Computed values

[HSE] interstitial hydrogen in amorphous InGaZnO4 (remark: a learned potential made the glass; not checked against measurements; the RPA puts such levels lower in energy): standard deviation over samples of the transition level (+1/-1, between each charge's most stable site, counting only the hydride at -1) = 0.08 eV